When Hg3S4Zn in P3_121, #152 is calculated with r2SCAN+rVV10, the volume is 22 Å³/atom. When B2Mg3O2 in P-3m1, #164 is calculated with rev-vdW-DF2, the volume is 10 Å³/atom. We ran HSE06 on B3Ba4C9Mg2N9O15 in P1, #1 and found that its volume is 12 Å³/atom. When CsPrS2SeZn in Pnma, #62 is calculated with r2SCAN+rVV10, the volume is 30 Å³/atom. When Nb4SeS3 in P-6m2 is calculated with PBEsol, the volume is 16 Å³/atom. When AlHfO6Ta in P2_1/c, #14 is calculated with r²SCAN, the volume is 11 Å³/atom. We ran r2SCAN+rVV10 on AlAs2GaGeSi in P3m1, #156 and found that its volume is 22 Å³/atom. When N2YZr in R-3m, #166 is calculated with r²SCAN, the volume is 13 Å³/atom.